Calculated properties

Task: estimate the mBEEF result for Ba$_2$Ca$_2$SbTe$_2$Cl (I4/mmm) (remark: doubtful: the cell and its end members may not have kept one structure).
Answer: ΔE$_{mix}$ vs. I4/mmm Ba$_4$SbTe$_2$Cl and I4/mmm Ca$_4$SbTe$_2$Cl 42.30 meV atom⁻¹